DFT results

Cr2H3(NH2)3 in Cmm2 by r2SCAN+rVV10 => computed smallest direct gap 2.57 eV
Ba(OH)I in Pnma by r2SCAN+rVV10 => formation energy -2.10 eV per atom
NaBF4 (sodium tetrafluoroborate) in P6222 by r2SCAN => incompressibility 27 GPa
V2Fe4BeZn in R-3m by PBEsol => net magnetization 0.21 μB/atom